DFT results

## AgMg3PdVO4(PO4)2 (C2/c, monoclinic)
r²SCAN+rVV10 results
bulk modulus: 125 GPa

## Cs2Sn2O3 (R-3m, rhombohedral)
r2SCAN meta-GGA results
computed band gap: 1.30 eV

## MgNiHfTi3O10 (P2/m, monoclinic), (011) facet, slab: large
the study of adsorption in HSE06 (starting from r²SCAN's structures) results
adsorption energy of OH by HSE06: 1.37 eV

## Gd2Th2UO10 (R-3m, rhombohedral)
r2SCAN meta-GGA results
density: 9.45 g/cm³
energy above competing phases: 12 meV/atom
cohesive energy: 7.45 eV/atom

## Ba2PbMoO6 (P2_1/c, monoclinic)
r²SCAN+rVV10 results
electrons' distance to the next band at their edge: 0.12 eV
holes' least distance to the next band, among the states near their edge: 0.00 eV
hole mass in the lightest direction: 0.36 mₑ
hole mass in the heaviest direction: 0.54 mₑ
distance from the holes' edge to the other spin's: 0.00 eV
holes' distance to the next band at their edge: 0.00 eV

## Al8CO4N4 (P3, trigonal), He(i)
r2SCAN meta-GGA results
binding energy of one added He atom: -0.37 eV
volume that one added He atom takes up: 2.1 Å³
change of the cell's net moment with one He atom added: 0.00 μB

## BaIrSi (P4/nmm, tetragonal), elements: metals
DFT (PBEsol) results
energy of the cheapest swap of two unlike atoms: 3.93 eV

## monoclinic LaTaO4 (P21/c)
HSE06 hybrid DFT results
net magnetic moment: 0.00 μB per atom

## Y3ScO6 (Ia-3, cubic)
HSE06 hybrid DFT results
computed band gap: 5.37 eV

## La3SnC (Pnma, orthorhombic), (103) facet
r2SCAN meta-GGA results
surface energy: 0.76 J/m²

## Cs3LuAs2 (Ibam, orthorhombic)
HSE06 hybrid DFT results
computed band gap: 1.15 eV

## K2SeS4 (P-1, triclinic)
HSE06+D3 results
net magnetic moment: 0.00 μB per atom

## Sr2SmNbO6 (P2_1/c, monoclinic), (10-1) facet
r2SCAN meta-GGA results
remark: 4f levels left out
ionization potential: 5.56 eV

## YHfAg6 (P4mm, tetragonal), (001) facet
the study of adsorption in HSE06 (starting from r²SCAN's structures) results
adsorption energy of O by HSE06: 2.54 eV

## Mg5Ni3Ta4O18 (P3, trigonal)
r²SCAN+U results
formation energy: -2.80 eV per atom

## Zn4VS5 (P1)
r2SCAN meta-GGA results
shear modulus: 24 GPa
Young's modulus: 64 GPa

## CuBTe2 (I-42d)
HSE06+D3 results
net magnetic moment: 0.00 μB per atom

## Y2RuIr (P4/mmm, tetragonal), (101) facet
r2SCAN meta-GGA results
surface energy: 1.68 J/m²

## RbWF6 (R-3, rhombohedral)
r2SCAN meta-GGA results
formation energy: -2.96 eV per atom
lab value: RbWF6 (phase not stated): formation enthalpy -2236 kJ/mol (single crystal)

## ThMgSbN (P4/nmm, tetragonal)
r2SCAN meta-GGA results
density: 7.25 g/cm³
energy above competing phases: -49 meV/atom
cohesive energy: 5.07 eV/atom

## Ni7Si (P4_332, cubic), (100) facet
r2SCAN meta-GGA results
surface energy: 2.42 J/m²

## ilmenite-type CdSnO3
HSE06 hybrid DFT results
computed band gap: 2.78 eV
lab value: band gap 3.07 eV (ilmenite)

## In8Ga3AlAs12 (P1, triclinic)
HSE06 hybrid DFT results
computed band gap with spin-orbit coupling: 0.61 eV
density: 5.37 g/cm³
energy above competing phases: 9 meV/atom

## NaLiSiB3 (R-3m)
r²SCAN+rVV10 results
mean surface energy of the equilibrium shape: 0.74 J/m²
share of the equilibrium shape on its main form of face: 68 %
flatness of the equilibrium shape: 3.89
elongation of the equilibrium shape: 1
sphericity of the equilibrium shape: 0.67
formation energy of a 5 nm particle: -0.058 eV per atom